Simulation summary

With transition-state theory on r2SCAN+rVV10, we obtain for the reaction N-H* + SiMe3(NMe2) → N-SiMe3* + HNMe2 (SiMe3(NMe2) = (dimethylamino)trimethylsilane) on NH2-terminated α-cristobalite SiO2(101) (4.9 NH2/nm²) (1.63 nm² supercell, gas pressure 10 Pa) (remark: this method missed its lab check on sticking probabilities; the slab has a lower form; the surface is metastable, as it has a lower form) a log10(r_net / s⁻¹) per site at 150 °C, competing reactions neglected of -11.2, a log10(r_net / s⁻¹) per site at 250 °C, competing reactions neglected of -9.5, a log10(r_net / s⁻¹) per site at 350 °C, competing reactions neglected of -8.4 and a log10(r_net / s⁻¹) per site at 450 °C, competing reactions neglected of -7.6.